{"compound": "GaGeSb", "space_group": "P-3m1", "system": "at 600 K", "method": "r2SCAN+rVV10", "remark": "metallic, and in good metals electrons carry most of the heat; the lattice part leaves out scattering by electrons, so may be too high", "lattice thermal conductivity along the a axis within a single 100 nm grain [W/m·K]": 6.1, "intragranular κ_lat along the b axis (grain size 100 nm) [W/m·K]": 6.1, "c-axis κ_ph within one 100 nm crystallite [W/m·K]": 4.2}
{"compound": "Zn(OH)2", "space_group": "P212121", "method": "DFT-r2SCAN", "refractive index for polarisation parallel to the a-axis": 1.611, "n_b": 1.609, "refractive index for light polarized along the c axis": 1.610, "observed": "refractive index = 1.5777 (at 589 nm, middle principal value), refractive index = 1.5796 (at 589 nm, greatest principal value)"}
{"compound": "YSb3S6", "space_group": "P21/m", "method": "HSE06 + spin-orbit coupling", "equilibrium electron-hole pair density of the undoped crystal at 900 K [cm⁻³]": 1.2e+16}
{"compound": "Tl2CdSnTe4", "space_group": "I-42m, no. 121", "method": "HSE06 + spin-orbit coupling", "Seebeck tensor component S_aa at 600 K without doping [uV/K]": -46, "Seebeck tensor component S_aa at 900 K without doping [uV/K]": -46, "undoped thermopower at 600 K with ∇T along c [uV/K]": -528, "undoped thermopower at 900 K with ∇T along c [uV/K]": -348}
{"compound": "In2Ga3P3S3", "space_group": "Pmm2, no. 25", "system": "300 K", "method": "DFT-r2SCAN", "κ_ph ∥ a [W/m·K]": 12, "lattice thermal conductivity along the b axis [W/m·K]": 3.6, "lattice thermal conductivity along the c axis [W/m·K]": 5.8}
{"compound": "MnTa2O6", "space_group": "Pbcn, no. 60", "method": "r2SCAN+U", "remark": "without LO-TO splitting", "highest Γ-point phonon frequency [cm⁻¹]": 876}
{"compound": "Ba2Zn2Ga2Cr7Sn2O22", "space_group": "P-3m1", "system": "at 300 K", "method": "r2SCAN+U", "remark": "metallic, and in good metals electrons carry most of the heat; the lattice part leaves out scattering by electrons, so may be too high", "lattice thermal conductivity along the a axis within a single 100 nm grain [W/m·K]": 4.9, "intragranular κ_lat along the b axis (grain size 100 nm) [W/m·K]": 4.9, "c-axis κ_ph within one 100 nm crystallite [W/m·K]": 1.8}
{"compound": "W3MoSe6S2", "space_group": "P3m1, no. 156", "method": "r2SCAN and r2SCAN+rVV10", "high-frequency relative permittivity": 11.8, "ionic contribution to the dielectric constant": 0.15, "refr. index": 3.44, "Δn": 1.331, "sub-gap reflectivity R": 0.301, "electronic polarisability [Å³ per formula unit]": 44.8}
{"compound": "Zr6Pt7Al16", "space_group": "Fm-3m, no. 225", "method": "DFT-r2SCAN", "ħω_ph at 50% of cumulative ρ(77 K) [meV]": 9.4}
{"compound": "SrNi2P2", "space_group": "I4/mmm", "method": "DFT-r2SCAN", "superconducting energy gap [meV]": 0.42, "relative spread of the superconducting gap [%]": 55, "London penetration depth λ_L [nm]": 51, "ξ [nm]": 160, "electronic specific heat coefficient γ including electron-phonon enhancement [mJ/(K² mol of formula units)]": 11, "density of states at the Fermi level for both spins [per eV per atom]": 0.58}
{"compound": "Ti2FeNiSb2", "space_group": "R3m, no. 160", "method": "DFT-r2SCAN", "mean on-site force constant Φ_ii of Ti [N/m]": 161, "mean on-site force constant Φ_ii of Fe [N/m]": 224, "mean on-site force constant Φ_ii of Ni [N/m]": 157, "mean on-site force constant Φ_ii of Sb [N/m]": 211}
{"compound": "Be2Ge2AsP3", "space_group": "C2", "system": "at 300 K", "method": "DFT-r2SCAN", "frequency at which the normalised accumulated lattice thermal conductivity reaches 50% [cm⁻¹]": 72, "frequency at which the normalised accumulated lattice thermal conductivity reaches 90% [cm⁻¹]": 120}